## Sc2Pt2Zn intermetallic [P4/mbm]
DFT (r2SCAN) results
absorption of a small sphere in water (400 to 700 nm): 19 μm²/μm³
absorption of a small sphere in water (700 to 1350 nm): 5.4 μm²/μm³